Computed values

We ran RPBE//rev-vdW-DF2 on the reaction NH3* + Cl* → NH2* + HCl* on Ru(0001) precovered with 5.9 Cl per nm² (1.02 nm² cell) (remark: not checked against measurements) and found that its reaction energy at infinite separation of the adsorbed species is 1.51 eV.
When the reaction MoI3* → MoI2* + I* on Si-terminated Mo5Si3(110) is calculated with r2SCAN+rVV10//rev-vdW-DF2 (remark: this method puts whole depositions too far uphill), the reaction energy at infinite separation of the adsorbed species is -0.56 eV.
We ran RPBE//rev-vdW-DF2 on the elementary step Al(N(CH<sub>3</sub>)<sub>2</sub>)(CH<sub>3</sub>O)* → Al(CH<sub>3</sub>O)* + N(CH<sub>3</sub>)<sub>2</sub>* on Al-terminated D0_23 ZrAl<sub>3</sub>(110) (remark: this method puts whole depositions too far uphill) and found that its reaction energy at infinite separation of the adsorbed species is 0.06 eV.
We ran RPBE//rev-vdW-DF2 on the reaction (Cp)* → cyclo[CCHCHCHCH]* + H* on Si-terminated MnP-type RhSi(011) (axes b < a < c) precovered with 12.6 Si per nm² (surface cell area 1.58 nm²) (remark: not checked against measurements; the surface itself rearranges; the search may have missed a lower arrangement of the layer) and found that its reaction energy at infinite separation of the adsorbed species is -0.31 eV.
We ran RPBE//rev-vdW-DF2 on the dissociation of adsorbed SiI<sub>3</sub>CH<sub>3</sub> into adsorbed SiI<sub>2</sub>CH<sub>3</sub> and I on Mo/Si-terminated tetragonal MoSi<sub>2</sub>(110) (remark: not checked against measurements) and found that its reaction energy at infinite separation of the adsorbed species is -0.74 eV.
When the reaction Ti(CH3)(NH2)Cp2* → Ti(CH3)Cp2* + NH2* on N/Ti-terminated TiN(100) is calculated with r2SCAN+rVV10//rev-vdW-DF2 (remark: this method puts whole depositions too far uphill), the reaction energy at infinite separation of the adsorbed species is -0.11 eV.
When Mo(CH<sub>2</sub>CHCH<sub>2</sub>)<sub>3</sub>(CH<sub>2</sub>CHCH)* → Mo(CH<sub>2</sub>CHCH<sub>2</sub>)<sub>3</sub>* + CH<sub>2</sub>CHCH* on Mo(110) precovered with 9.1 O atoms/nm² (surface cell area 1.75 nm²) is calculated with optB88-vdW//rev-vdW-DF2 (remark: this method puts whole depositions too far uphill), the reaction energy at infinite separation of the adsorbed species is -0.67 eV.
When the reaction GeH3(g) + H* → GeH4(g) (abstraction by a radical) at a surface Ge atom on H/Ge(110) (1.36 nm² surface cell) is calculated with RPBE//r2SCAN+rVV10 (remark: not checked against measurements), the ΔE<sub>rxn</sub> from the separated reactants to the separated products is -0.67 eV, the energy change from separated reactants to products still adsorbed on the surface is -0.57 eV and the desorption energy of the gas-phase product is -0.10 eV.
We ran optB88-vdW//rev-vdW-DF2 on the reaction Hf(NH3)I2* → Hf(NH2)I2* + H* on Hf/N-terminated HfN(100) (remark: this method puts whole depositions too far uphill) and found that its reaction energy at infinite separation of the adsorbed species is -1.36 eV.
When the surface reaction CHCCCHCCO_ads → CHCCCHC_ads + CO_ads over Ir(100) is calculated with optB88-vdW//rev-vdW-DF2 (remark: not checked against measurements), the reaction energy at infinite separation of the adsorbed species is -0.41 eV.
We ran HSE06-D3(BJ)//r2SCAN+rVV10 on the ligand transfer F* + NbCl5 → Cl* + NbFCl4, which hands Cl to a top Hf atom (originally bonded to 5 F and 3 O) on m-HfO<sub>2</sub>(-111) fluorinated to 18.3 F per nm² (1.31 nm² surface cell) (remark: not checked against measurements; the product has a lower form; the starting site has a lower form; the surface is metastable, as it has a lower form) and found that its reaction energy from the strongest-bound state located to the separated products is 1.83 eV.
When the etch step (*As)2(*AsCl)InCl → the surface without it + InCl(g) (InCl leaving; once the site has reacted with 1 Cl2) on clean InAs(110) (1.57 nm² surface cell) is calculated with RPBE//r2SCAN+rVV10 (remark: not checked against measurements; other bonds change too), the net reaction energy after product desorption is 1.16 eV and the desorption energy of the volatile product is 0.25 eV.